Computed values

PBEsol+D3 run on CsGeCl3 (cesium trichlorogermanate) [No. 160] (remark: doubtful: this method may have relaxed the cell to another structure than the given one) finished: K_0 = 27 GPa
HSE06@PBE run on SnSi4Ge5 [Cm], -3% uniaxial strain along [001] finished: computed E_gap = 0.68 eV
PET-OMat-S+D3(BJ) (machine-learned potential) run on W2SSe3 [No. 164] finished: volume per atom = 19.4 Å3/atom
RPBE run on TaVC [No. 156] finished: volume per atom = 12.7 Å3/atom
PET-OMat-S (machine-learned potential) run on Al6N5P [No. 156] finished: Voigt–Reuss–Hill shear modulus = 90.35 GPa, VRH-averaged elastic modulus E = 226.6 GPa, C11 = 263.8 GPa, C12 = 81.81 GPa, C13 = 96.10 GPa, C33 = 311.4 GPa
DFT-LDA run on PbSi5N8 [No. 6], lattice fixed to that of GeSi5N8 finished: mean nearest-neighbour (NN) spacing = 1.738 Å, average distance from the Pb site to its 4 nearest neighbors = 2.055 Å
DFT (r2SCAN) run on CsNSe [Amm2] finished: electronic DOS in a window of about ±0.2 eV centered on the Fermi energy = 0.881 states/eV per atom, Fermi velocity averaged over the Fermi surface = 3.195 10⁵ m/s
rev-vdW-DF2 run on TiGe [No. 166], lattice fixed to that of PbGe finished: computed E_gap = 0.00 eV
DFT (PBEsol) run on LuTiAl2O6 [No. 123], lattice fixed to that of LuYAl2O6 finished: electronic DOS in a window of about ±0.2 eV centered on the Fermi energy = 0.305 states/eV per atom, spin polarization around the Fermi energy = 99.97 %, largest atomic spin magnetic moment = 0.987 μ_B
EAM (force field) run on PdNi2 [No. 15], under biaxial strain of +0.8% in the (010) plane finished: volume per atom = 12.5 Å3/atom
DFT (PBE) run on PtNi5 [Pmmm], -3% uniaxial strain along [001], other dimensions held finished: mean nearest-neighbour (NN) spacing = 2.410 Å, shortest Pt nearest-neighbour distance = 2.551 Å, longest Pt–X distance (X = first-shell neighbor) = 2.600 Å
rev-vdW-DF2 run on Hf3S4Se2 [P-3m1], +1% biaxial strain in the (0001) plane finished: strain-induced change in total energy = 2.276 meV atom⁻¹, mean in-plane normal stress in the tension-positive convention = 1.547 GPa
DFT (PBEsol) run on RuCo4Ni2 [Cm], +0.8% biaxial strain in the (010) plane finished: volume per atom = 11.0 Å3/atom
PBE+D3 run on LaGaO3 (lanthanum gallium oxide) [No. 74], uniaxial strain ε = -0.75% along [001] finished: orientationally averaged effective hole mass (harmonic average) = 1.464 mₑ, strain-induced change in total energy = 0.539 meV atom⁻¹, uniaxial stress (tension positive) = -1.893 GPa
PET-MAD-S 1.6 (machine-learned potential) run on Ti2SiGe [No. 51], under biaxial strain of +4.5% in the (100) plane (remark: doubtful: it relaxed to a cell whose proportions differ from the given one's by over 8%) finished: volume per atom = 17.6 Å3/atom
DFT (r2SCAN) run on LaFeO3 (lanthanum iron oxide) [No. 160] finished: mass density = 6.692 g/cm^3, mean nearest-neighbour (NN) spacing = 2.060 Å, a-axis lattice constant = 5.531 Å, length of lattice vector c = 6.821 Å, average distance from the La site to its 3 nearest neighbors = 2.575 Å; vs lab value: LaFeO3 (orthorhombic perovskite, Pbnm, Pnma): density = 6.705 g/cm³ (powder, XRD Rietveld refinement)
MACE-MPA-0 (machine-learned potential) run on ZrNb3O8 [No. 65] finished: E_form = -2.79 eV atom⁻¹
DFT (PBEsol) run on PtNi3Ge4 [R3] finished: mass density = 10.14 g/cm^3, mean nearest-neighbour (NN) spacing = 2.469 Å, a-axis lattice constant = 6.929 Å, average distance from the Ge site to its 13 nearest neighbors = 2.761 Å
GW (G0W0@PBE) run on cubic boron monoarsenide [No. 216], under +1.12% shear between [110] and [001] finished: computed E_g (direct) = 3.965 eV; vs lab value: unstrained BAs (F-43m): smallest direct gap = 4.12 eV (298 K, ellipsometry)
DFT-LDA run on TiCo [Pm-3m] (remark: not the ground state) finished: electronic DOS in a window of about ±0.2 eV centered on the Fermi energy = 1.378 states/eV per atom, Fermi velocity averaged over the Fermi surface = 3.157 10⁵ m/s, largest atomic spin magnetic moment = 0.000 μ_B
DFT (PBEsol) run on GaAlN2 [P3m1], P3m1 order with 17% unlike pairs finished: mass density = 4.736 g/cm^3, mean nearest-neighbour (NN) spacing = 1.913 Å, a-axis lattice constant = 3.149 Å, length of lattice vector c = 15.28 Å
PET-MAD-S 1.6+D3(BJ) (machine-learned potential) run on BiSbSe3, sheet, biaxial strain ε_∥ = +4.8% finished: wavenumber of the lowest-lying optical phonon at the Brillouin zone centre (negative if imaginary) = 39.41 cm⁻¹
DFT (PBE) run on Hf2V [No. 164], at 1 GPa finished: volume per atom = 19.7 Å3/atom
rev-vdW-DF2 run on SrSnS3 [No. 160], at 4.5 GPa finished: relative volume change = -6.905 %